Simulation summary

Ag2MoO4 (Fd-3m)
functional: r²SCAN+rVV10
magnetic moment: 0.00 μB per atom

WMnYRbO6 (P21, No. 4)
functional: r²SCAN+U
volume: 14.2 Å³/atom

Sr2Rh (Fm-3m)
functional: r2SCAN meta-GGA
E_form: -0.11 eV per atom

Ca7Sr6 (R-3m, No. 166)
functional: r2SCAN meta-GGA
maximum local magnetic moment: 0.07 μ_B
Js: 0.01 T
magnitude of the spin polarisation of the Fermi-level density of states: 3 %
energy gain of the FM state over the most stable alternative spin configuration: 99 meV per magnetic atom

Sc2CF2 (P-3m1, No. 164)
functional: r²SCAN+rVV10
volume: 12.2 Å³/atom

ordered Mg0.25Cd0.5Zn0.25Te (I-4, No. 82)
functional: HSE06 hybrid DFT
calculated Eg^dir: 2.14 eV

ZrCu2K2S4 (C2/m, No. 12)
functional: r2SCAN meta-GGA
magnetic moment: 0.00 μB per atom

Al3Ru4Ti (Im-3m, No. 229)
functional: r2SCAN meta-GGA
density: 8.18 g/cm^3
E_hull (compound itself excluded from the hull): 5 meV atom⁻¹
cohesive energy: 5.86 eV per atom
total density of states (TDOS) at EF: 0.66 per eV per atom

ReAlGe (I4mm)
functional: r²SCANh
E_form: -0.33 eV per atom

W3Sr5O14(111) surface (Cc, No. 9)
functional: r2SCAN meta-GGA
remark: may be polar
surface energy per unit area: 0.96 J m-2

Al2SiTe (I-42d), (110) surface
functional: r2SCAN meta-GGA
ionization potential: 5.14 eV

Lu2CaS4 (Pnma, No. 62)
functional: the study of doping limits (r²SCAN, against HSE06's band edges)
n-type Fermi-level pinning position below the conduction band edge: -0.64 eV
lowest Fermi level attainable by p-type doping, referenced to the VBM: 0.76 eV
lesser of the p-type doping limit above EV and the n-type doping limit below EC: -0.64 eV

PdY2Tb(021) surface (Pnma, No. 62)
functional: r2SCAN meta-GGA
surface energy per unit area: 1.12 J m-2

Ti2NbC3 (Pnma), dilute Cl solute
functional: r2SCAN meta-GGA
solution energy of Cl on the C site: -0.26 eV
ΔH_sol(Cl on C site) at saturation: 2.11 eV
change in supercell volume on replacing one carbon atom with chlorine: 10.7 Å^3

K2PdF5 (P4/mmm)
functional: HSE06 hybrid DFT
calculated Eg^dir: 3.02 eV

calcite-type InBO3 (R-3c)
functional: r²SCAN (on a learned potential's structures, which DFT didn't relax again where its forces were small, with any size correction from that potential's own relaxations)
interstitial Cu migration barrier along the lowest-energy path: 0.254 eV